Computed values

- Ba2SrPbPt2O6 (Cm), +1.6% biaxial strain in the (010) plane: hybrid DFT (HSE06) computed band-gap energy 1.92 eV
- monoclinic In5GaAs2Bi4 (C2, no. 5): HISS volume 32.9 Å3/atom